Simulation summary

a free pair of neutral iodine and osmium atoms (lowest-lying state found, measured from the free-atom dissociation limit) was studied in scalar-relativistic r²SCAN (remark: not checked against measurements), where its interaction energy (0.4 Å apart) equals 8614.4 eV, its interaction energy (0.45 Å apart) equals 5980.5 eV, its interaction energy (0.5 Å apart) equals 4298.5 eV, its interaction energy (0.6 Å apart) equals 2383.0 eV, its interaction energy (0.7 Å apart) equals 1373.4 eV and its interaction energy (0.8 Å apart) equals 815.0 eV. a free pair of neutral nickel and xenon atoms (lowest-lying state found, measured from the free-atom dissociation limit) was studied in scalar-relativistic Hartree-Fock (remark: not checked against measurements), where its interaction energy (0.7 Å apart) equals 713.5 eV, its interaction energy (0.8 Å apart) equals 437.1 eV, its interaction energy (0.9 Å apart) equals 266.6 eV, its interaction energy (1 Å apart) equals 164.5 eV, its interaction energy (1.1 Å apart) equals 104.1 eV and its interaction energy (1.2 Å apart) equals 67.75 eV. Within scalar-relativistic CCSD(T), a free pair of neutral iron and tantalum atoms (lowest-lying state found, measured from the free-atom dissociation limit) (remark: not checked against measurements; lacks spin-orbit coupling, which matters here) is found to have an interaction energy (1 Å apart) of 119.9 eV, an interaction energy (1.1 Å apart) of 68.64 eV, an interaction energy (1.2 Å apart) of 38.30 eV, an interaction energy (1.3 Å apart) of 20.22 eV, an interaction energy (1.4 Å apart) of 9.751 eV and an interaction energy (1.5 Å apart) of 3.958 eV. Within scalar-relativistic PBE0, a free pair of neutral neon and scandium atoms (lowest-lying state found, measured from the free-atom dissociation limit) (remark: not checked against measurements) is found to have an interaction energy (2.6 Å apart) of 0.202 eV, an interaction energy (2.8 Å apart) of 0.134 eV, an interaction energy (3 Å apart) of 0.084 eV and an interaction energy (3.25 Å apart) of 0.043 eV. an isolated pair of neutral Sc and Re atoms (lowest electronic state found, relative to the separate atoms) was studied in scalar-relativistic PBE0 (remark: not checked against measurements), where its interaction energy (0.3 Å apart) equals 8889.3 eV, its interaction energy (0.35 Å apart) equals 5938.2 eV, its interaction energy (0.4 Å apart) equals 4067.8 eV, its interaction energy (0.45 Å apart) equals 2845.4 eV, its interaction energy (0.5 Å apart) equals 2040.8 eV and its interaction energy (0.6 Å apart) equals 1120.4 eV. Within scalar-relativistic LDA, a free pair of neutral niobium and tungsten atoms (lowest-lying state found, measured from the free-atom dissociation limit) (remark: not checked against measurements; lacks spin-orbit coupling, which matters here) is found to have an interaction energy (1.8 Å apart) of -5.210 eV and an interaction energy (2 Å apart) of -6.784 eV. an isolated pair of neutral Cu and Zr atoms (lowest electronic state found, relative to the separate atoms) was studied in scalar-relativistic MP2 (remark: not checked against measurements), where its interaction energy (0.8 Å apart) equals 313.2 eV, its interaction energy (0.9 Å apart) equals 186.2 eV and its interaction energy (2.2 Å apart) equals -1.437 eV. a free pair of neutral nickel and ruthenium atoms (lowest-lying state found, measured from the free-atom dissociation limit) was studied in scalar-relativistic MP2 (remark: not checked against measurements; less sure, as one determinant describes the pair poorly), where its interaction energy (0.8 Å apart) equals 311.9 eV, its interaction energy (0.9 Å apart) equals 183.5 eV, its interaction energy (1 Å apart) equals 109.5 eV, its interaction energy (1.2 Å apart) equals 37.24 eV and its interaction energy (2 Å apart) equals -2.840 eV. a free pair of neutral titanium and tin atoms (lowest-lying state found, measured from the free-atom dissociation limit) was studied in scalar-relativistic PBE0 (remark: not checked against measurements), where its interaction energy (1.2 Å apart) equals 71.52 eV, its interaction energy (1.3 Å apart) equals 47.72 eV, its interaction energy (1.4 Å apart) equals 31.74 eV, its interaction energy (1.5 Å apart) equals 20.83 eV, its interaction energy (1.6 Å apart) equals 13.60 eV and its interaction energy (1.8 Å apart) equals 5.396 eV. Within scalar-relativistic MP2, a free pair of neutral copper and molybdenum atoms (lowest-lying state found, measured from the free-atom dissociation limit) (remark: not checked against measurements) is found to have an interaction energy (0.7 Å apart) of 560.4 eV, an interaction energy (0.8 Å apart) of 320.9 eV, an interaction energy (0.9 Å apart) of 192.7 eV, an interaction energy (1.4 Å apart) of 18.30 eV, an interaction energy (1.8 Å apart) of 2.137 eV and an interaction energy (2 Å apart) of -0.074 eV. an isolated pair of neutral Cl and Cu atoms (lowest electronic state found, relative to the separate atoms) was studied in scalar-relativistic LDA (remark: not checked against measurements), where its interaction energy (0.5 Å apart) equals 941.3 eV, its interaction energy (0.6 Å apart) equals 516.6 eV, its interaction energy (0.7 Å apart) equals 281.0 eV, its interaction energy (0.8 Å apart) equals 159.4 eV, its interaction energy (0.9 Å apart) equals 94.44 eV and its interaction energy (1 Å apart) equals 57.52 eV. Within scalar-relativistic MP2, a free pair of neutral beryllium and barium atoms (lowest-lying state found, measured from the free-atom dissociation limit) (remark: not checked against measurements; less sure, as one determinant describes the pair poorly) is found to have an interaction energy (2 Å apart) of 3.198 eV.